PBE0@PBE predicts that the gallium aluminum nitride Ga$_5$AlN$_6$ [#156] has a calculated band gap of 4.14 eV.